crystal & symmetry & system & theory & remark & CBM effective mass [mₑ] & observed \\
\hline
BaAgPS$_{4}$ & I$\bar{4}$ & - & GGA-PBEsol & doubtful: it relaxed to a cell whose proportions differ from the given one's by over 8% & 2.04 & - \\
ordered Al$_{0.25}$Ga$_{0.75}$SBr & Cm & - & HSE06+D3 & - & 0.38 & - \\
KBaP (potassium barium phosphide) & F$\bar{4}$3m & - & LAK & - & 0.29 & - \\
Li$_{4}$CdN$_{2}$ (lithium cadmium nitride) & C2/m & ε$_{biax}$ = -1.2% in the (0001) plane & r2SCAN+D4 & doubtful & 0.61 & - \\
Ca2HgO3 & P-3m1 & - & LDA & - & 0.35 & - \\
lutetium pyrosilicate (Lu$_{2}$Si$_{2}$O$_{7}$) & C2/m & [001]–[010] shear strain: +1.12% & GGA-PBEsol & - & 0.46 & - \\
SnC$_{2}$N$_{2}$Se$_{2}$ & P$\bar{1}$ & - & MS1 & - & 1.25 & - \\
Sr$_{3}$Ga$_{3}$Ge$_{2}$TaO$_{14}$ & P321 & ε$_{biax}$ = +2% in the (0001) plane & GGA-PBEsol & - & 0.40 & - \\
Pb$_{3}$S$_{2}$Te & C2/c & - & optPBE-vdW & doubtful & 0.16 & - \\
CsSrBi intermetallic & P4/nmm & under an applied pressure of 1 GPa & HSEsol & - & 0.18 & - \\
ordered Sc$_{0.25}$Ga$_{0.5}$Al$_{0.25}$N & Pm & [100]–[010] shear strain: +2.25% & GGA-PBEsol & - & 0.28 & - \\
Mg$_{2}$Hg$_{3}$ZnS$_{6}$ (magnesium mercury zinc sulfide) & P3m1 & - & HSE & - & 0.16 & - \\
C$_{28}$H$_{14}$O$_{6}$ & P2$_{1}$/c & under an applied pressure of 4 GPa & rVV10 & doubtful: the cell isn't fully relaxed & 1.74 & - \\
spinel zinc gallate & - & - & GGA-PBEsol & - & 0.23 & - \\
MgIn2CdCl6 & R3 & - & GGA-PBEsol & - & 0.55 & - \\
21R-silicon carbide & R3m & - & GFN1-xTB (tight binding) & - & 0.59 & SiC (phase not stated): electron mass 0.6 m_e (mean value) \\
carbon tetraiodide (CI$_{4}$) & Cmc2$_{1}$ & - & r2SCAN+D3(BJ) & - & 1.35 & - \\
Cd2Zn3S2Te3 & R3m & - & r²SCAN & - & 0.13 & - \\
C$_{30}$H$_{18}$ & P2$_{1}$/c & - & r2SCAN+rVV10 & doubtful & 2.60 & - \\
SrGe$_{2}$Te$_{3}$ & Immm & - & EV93 & doubtful & 0.13 & - \\
C8H8OS2 & P-1 & +1% biaxial strain in the (001) plane & HSE06+D3(BJ) & - & 4.37 & - \\
C$_{2}$Cl$_{2}$FNS & P2$_{1}$2$_{1}$2$_{1}$ & ε$_{biax}$ = +2.4% in the (001) plane & r2SCAN+rVV10 & - & 2.61 & - \\
Ca$_{3}$Ga$_{3}$Si$_{2}$SbO$_{14}$ & P321 & - & TM & - & 0.42 & - \\
GaB$_{2}$P$_{2}$Sb & P3m1 & - & r²SCAN & - & 0.33 & - \\
ordered MoTe$_{1.75}$Se$_{0.25}$ & Cm & ε$_{biax}$ = -3.6% in the (100) plane & r²SCAN & doubtful & 0.44 & - \\
B7NP6 & I-4m2 & - & r2SCAN+D3(BJ) & - & 0.34 & - \\
KAgO$_{2}$ (potassium silver oxide) & Pmmm & - & HSE12 & - & 0.73 & - \\
Si2C3 & C2/m & - & r²SCAN & - & 0.56 & - \\
HfPtS$_{4}$ (hafnium platinum sulfide) & P1 & - & TASK & - & 0.89 & - \\
lime (calcium oxide) & - & -3.6% biaxial strain parallel to (110), zero out-of-plane strain & r²SCAN & - & 0.54 & unstrained CaO (phase not stated): electron mass 0.68 m_e (700 to 800 K, polaron, Hall mobility) \\
KAuCl₄ & P2₁/c & - & optB88-vdW & - & 0.79 & - \\
SrW2S6 & C2/m & - & r²SCAN & - & 0.59 & - \\